First-principles data

| Formula | Space group | System | Theory | Remark | Ionization potential [eV] |
|---|---|---|---|---|---|
| trigonal Cd3 Mg1 S6 Zn2 | P31m | (10$\bar{1}$0) face, 17.9 Å thick | HSE | - | 6.73 |
| tetragonal Ag1 Cu1 Hg1 S4 Si1 | I$\bar{4}$ | (100) face, 5.5 Å thick | r²SCAN | - | 6.01 |
| hexagonal Bi2 O6 Sr1 | P6$_3$/mcm | (10$\bar{1}$1) face, 8.8 Å thick | r²SCAN | - | 7.55 |
| monoclinic As4 Si2 Sr3 | C2/c | (001) face, 6.2 Å thick | GGA-PBEsol | doubtful: this method may have relaxed the cell to another structure than the given one | 4.25 |
| Hf2 Pt2 S3 Se5 | - | sheet | GGA-PBEsol | doubtful | 5.44 |
| LaPbSbO6 | P312 | (11-20) surface, 5.5 Å film | r2SCAN+rVV10 | - | 7.08 |
| tetragonal Br2 Cl4 Rb2 Ti1 | I4/mmm | (100) face, 3.6 Å thick | r²SCAN | - | 6.93 |
| orthorhombic Pb5 Se2 Te3 | Immm | (100) face, 4.4 Å thick | r²SCAN | doubtful: the cells may differ in a second way, such as a distortion that only some of them made, so their differences needn't come from the stated change | 4.70 |
| Bi2 Ca1 S4 | - | neutral S vacancy (6-fold site) in a sheet, calculated in a cell of 28 atoms | GGA-PBEsol | doubtful | 5.22 |
| AlBN2 | R3m | (11-20) surface, 5.7 Å film | r²SCAN | - | 5.50 |
| tetragonal Sb2 Sr2 Te1 | I4/mmm | (101) face, 16.6 Å thick | r²SCAN | - | 2.62 |
| orthorhombic Co1 O3 Te1 | Pnma | (001) face, 10.5 Å thick | HISS | not the ground state | 7.07 |
| trigonal Ge1 In2 S1 Te2 | P3m1 | (11$\bar{2}$0) face, 4.1 Å thick | HSE | - | 5.25 |
| trigonal Bi1 H1 Sr1 Zn1 | P3m1 | (11$\bar{2}$0) face, 6.7 Å thick | GGA-PBEsol | - | 4.23 |
| orthorhombic As1 Ga3 In2 Sb4 | Imm2 | (100) face, 8.7 Å thick | HSE | - | 4.87 |
| Ba2TbSbO6 | Fm-3m | (110) surface, 6.0 Å film | r²SCAN | - | 3.88 |
| tetragonal In2 N5 Sc2 Y1 | I4/mmm | (110) face, 7.0 Å thick | GGA-PBEsol | - | 3.81 |
| monoclinic In3 S6 Sb1 | P2$_1$/m | (010) face, 7.7 Å thick | GGA-PBEsol | - | 6.19 |
| monoclinic Mg3 O6 W1 | P2$_1$/c | (001) face, 11.3 Å thick | GGA-PBEsol | - | 5.84 |
| orthorhombic Cd2 Mg1 S1 Te2 | Imm2 | (010) face, 19.9 Å thick | GGA-PBEsol | - | 5.51 |
| alpha-Cu$_2$V$_2$O$_7$ | - | (010) face, 15.2 Å thick | r2SCAN+D3(BJ) | not the ground state | 6.88 |
| 2H-CuAlO$_2$ | P6$_3$/mmc | (10$\bar{1}$0) face, 9.9 Å thick | BEEF-vdW | - | 5.09 |
| monoclinic S4 Sn1 Ti1 | P2$_1$/c | (001) face, 6.1 Å thick | r2SCAN+SOC | doubtful: the cells may differ in a second way, such as a distortion that only some of them made, so their differences needn't come from the stated change | 5.66 |
| trigonal As1 Ga4 N1 P2 | P3m1 | (11$\bar{2}$0) face, 3.7 Å thick | r²SCAN | - | 5.86 |